When a Mg atom (bonded to 3 O of the surface) of the adsorbed product of the step O-H* + O-Mg(C5H5)* → (O)2Mg* + CpH (earlier: MgCp2 binds at O-H and loses Cp as CpH) on hydroxylated MgO(111) (13.1 bridging OH/nm²) (coverage = 1.09/nm2) is calculated with r2SCAN+rVV10 (remark: the product may have lower forms), the shortest bond length Mg-O (to the surface) is 1.85 Å, the longest bond length Mg-O (to the surface) is 1.95 Å and the height above the adsorbate-free surface's top heavy atom is 1.0 Å.